orthorhombic TlHgSbTe₃ (Cmc2₁, orthorhombic) by r2SCAN+rVV10 => formation energy -0.2 eV atom⁻¹
LiMnAlF6 (P-31c) by r2SCAN+rVV10 => formation energy -3.5 eV atom⁻¹
orthorhombic ZrAs₂ (Pnma, orthorhombic) by r2SCAN+rVV10 => formation energy -1.0 eV atom⁻¹
Mg6MnO8 (Fm-3m) by r2SCAN+U => formation energy -2.9 eV atom⁻¹
tetragonal MnAl₃ (I4/mmm, tetragonal) by DFT-r2SCAN => formation energy -0.2 eV atom⁻¹ [lab value: MnAl3 (phase not stated): formation enthalpy = -15.3 kcal/mol (298 K)]
cubic AgIn₅S₈ (F4̄3m, cubic) by DFT-r2SCAN => formation energy -0.7 eV atom⁻¹
Cu3Au-type Mn₃Ge by DFT-r2SCAN => formation energy -0.1 eV atom⁻¹
orthorhombic Mn₃Ga₂Al (Cmmm, orthorhombic) by DFT-r2SCAN => formation energy -0.3 eV atom⁻¹